With DFT-PBEsol, we obtain for cubic MoNi7 in Fm-3m, No. 225 (-4.5% biaxial strain in the (001) plane, other dimensions held) (remark: doubtful: the average over energy may be far from the value at the Fermi level itself, and can even change the other way) a density of states within about 0.2 eV of the Fermi level of 1.247 states/eV per atom.
With TM, we obtain for trigonal TaW2S2Se4 in P3m1, No. 156 (at 2 GPa) a density of states within about 0.2 eV of the Fermi level of 0.300 states/eV per atom.
With DFT-r2SCAN, we obtain for Ag6ZnGa in P-6m2 a density of states within about 0.2 eV of the Fermi level of 0.311 states/eV per atom.
Calculations on cubic MgPtNiIn in F-43m, No. 216 (at 2 GPa) with DFT-HSE06 yield a density of states within about 0.2 eV of the Fermi level of 0.360 states/eV per atom and a mean Fermi velocity of 9.556 10⁵ m/s.
Calculations on tetragonal TaAlN in P4/nmm, No. 129 with DFT-r2SCAN yield a density of states within about 0.2 eV of the Fermi level of 0.358 states/eV per atom.
Calculations on orthorhombic ZrCoNiCu in Pmmm, No. 47 (on the lattice of TiCoNiCu) with DFT-PBEsol yield a density of states within about 0.2 eV of the Fermi level of 0.189 states/eV per atom, a mean Fermi velocity of 3.930 10⁵ m/s, a shear modulus (Hill average) of 120.7 GPa, a Young's modulus (Hill average) of 318.8 GPa, a largest spin moment on one atom of 0.000 μB and a Poisson's ratio (Hill average) of 0.320.
When unstrained Fe3Ga (Fm-3m) is measured, the ordered moment is 2.18 μB (for Fe, 298 K, site D). With DFT-HSE06, we obtain for L12 Fe3Ga (+0.75% uniaxial strain along [111]) a density of states within about 0.2 eV of the Fermi level of 0.372 states/eV per atom, a spin polarisation near the Fermi level of -35.05 % and a largest spin moment on one atom of 2.842 μB.
With DFT (LDA), we obtain for CuCN2 in P63/mmc a density of states within about 0.2 eV of the Fermi level of 0.717 states/eV per atom.
Calculations on tetragonal ZrVCu2Sn4 in P4mm, No. 99 with DFT-PBEsol yield a density of states within about 0.2 eV of the Fermi level of 0.440 states/eV per atom, a shear modulus (Hill average) of 46.21 GPa, a Young's modulus (Hill average) of 121.3 GPa, an elastic constant C11 of 169.9 GPa, an elastic constant C12 of 87.78 GPa and an elastic constant C13 of 75.89 GPa.
With DFT (LDA), we obtain for tetragonal AsSO in I4/mmm, No. 139 a density of states within about 0.2 eV of the Fermi level of 0.121 states/eV per atom.
Calculations on tetragonal CaSc2Ni in P4/mmm, No. 123 with AM05 yield a density of states within about 0.2 eV of the Fermi level of 1.167 states/eV per atom and a mean Fermi velocity of 2.805 10⁵ m/s.
Calculations on HfTa2C in Cmmm with DFT-r2SCAN yield a density of states within about 0.2 eV of the Fermi level of 0.481 states/eV per atom and a mean Fermi velocity of 4.650 10⁵ m/s.
Calculations on tetragonal FeRh4AuGa2 in P4/mmm, No. 123 (-3% biaxial strain in the (001) plane) with DFT (LDA) yield a density of states within about 0.2 eV of the Fermi level of 0.768 states/eV per atom, a spin polarisation near the Fermi level of 15.70 %, a largest spin moment on one atom of 2.814 μB, a magnetocrystalline anisotropy (positive for an easy axis) of 0.138 meV/atom, a magnetocrystalline anisotropy per volume (positive for an easy axis) of 1.672 MJ/m³ and an orbital moment of the most magnetic element of 0.078 μB.
Calculations on tetragonal YTeSe2O in P4/nmm, No. 129 (on the lattice of LaTeSe2O) with DFT-r2SCAN yield a density of states within about 0.2 eV of the Fermi level of 0.149 states/eV per atom.
Calculations on TiMnPtIn in F-43m with DFT-PBEsol (remark: doubtful) yield a density of states within about 0.2 eV of the Fermi level of 1.222 states/eV per atom, a mean Fermi velocity of 2.277 10⁵ m/s, a spin polarisation near the Fermi level of -49.30 % and a largest spin moment on one atom of 2.574 μB.
Calculations on PtCoNi6 in Pmm2 with TPSS yield a density of states within about 0.2 eV of the Fermi level of 1.427 states/eV per atom, a spin polarisation near the Fermi level of -75.00 % and a largest spin moment on one atom of 1.878 μB.
Calculations on tetragonal Mn2FeNi2CoAl2 in P-4m2, No. 115 with DFT-PBEsol yield a density of states within about 0.2 eV of the Fermi level of 0.561 states/eV per atom, a spin polarisation near the Fermi level of 48.88 %, a shear modulus (Hill average) of 97.50 GPa, a Young's modulus (Hill average) of 250.9 GPa, an elastic constant C11 of 364.4 GPa and an elastic constant C12 of 62.39 GPa.
With vdW-DF2, we obtain for tetragonal Sc2ZnSb4 in P-4m2, No. 115 (+1.6% biaxial strain in the (001) plane) (remark: doubtful: the k-mesh, or the interpolation on it, may be too coarse) a density of states within about 0.2 eV of the Fermi level of 0.415 states/eV per atom.
With DFT (LDA), we obtain for hexagonal zirconium digermanide (ZrGe2) in P6/mmm, No. 191 a density of states within about 0.2 eV of the Fermi level of 0.551 states/eV per atom and a mean Fermi velocity of 6.474 10⁵ m/s.
Calculations on hexagonal CoIr3Ge2 in P-6m2, No. 187 (at 2 GPa) with DFT-PBEsol yield a density of states within about 0.2 eV of the Fermi level of 0.609 states/eV per atom.
With DFT-PBEsol, we obtain for orthorhombic TaCo2B4 in Immm, No. 71 a density of states within about 0.2 eV of the Fermi level of 0.273 states/eV per atom, a shear modulus (Hill average) of 207.7 GPa, a Young's modulus (Hill average) of 511.3 GPa, a Poisson's ratio (Hill average) of 0.231, a longitudinal speed of sound in a polycrystal of 7.782 km/s and a transverse speed of sound in a polycrystal of 4.604 km/s.
With DFT-r2SCAN, we obtain for tetragonal MnCo5Ga2 in I4/mmm, No. 139 (-2% biaxial strain in the (110) plane) a density of states within about 0.2 eV of the Fermi level of 0.330 states/eV per atom, a spin polarisation near the Fermi level of 19.23 % and a largest spin moment on one atom of 3.301 μB.
Calculations on cubic MnCo7 in Fm-3m, No. 225 with WC yield a density of states within about 0.2 eV of the Fermi level of 1.437 states/eV per atom, a spin polarisation near the Fermi level of -18.12 % and a largest spin moment on one atom of 1.951 μB.
Calculations on tetragonal Ir3Si in I4/mcm, No. 140 (+4.5% biaxial strain in the (001) plane) with DFT-HSE06 yield a density of states within about 0.2 eV of the Fermi level of 0.504 states/eV per atom.